Computed values

Q: What does optB88-vdW//rev-vdW-DF2 give for the reaction Ru(C6H6)(chd)* → Ru(cyclo[CCHCHCHCHCH])(chd)* + H* on Ru(0001) precovered with 10.1 H per nm² (1.59 nm² cell, chd: 1,3-cyclohexadiene) (remark: the same calculation in rev-vdW-DF2 missed its lab check on clean surfaces' barriers; the search may have missed a lower arrangement of the layer)?
A: The activation barrier from the adsorbed reactant is 0.70 eV and the energy of the transition state less that on the clean surface, both relative to the gas is 0.32 eV.

Q: What does r2SCAN+rVV10//rev-vdW-DF2 give for the elementary step N(CH₃)₂* + * → CH₃NCH₂* + H* on Mo(110) (remark: the same calculation in rev-vdW-DF2 missed its lab check)?
A: The activation barrier from the adsorbed reactant is 0.65 eV.

Q: What does RPBE//rev-vdW-DF2 give for the reaction RhCp(CO)2* → Rh(cyclo[CCHCHCHCH])(CO)2* + H* on Rh(111) (remark: it probably has a faster way to split)?
A: The activation barrier from the adsorbed reactant is 1.17 eV and the energy of the transition state relative to the gas-phase reactant is -0.25 eV.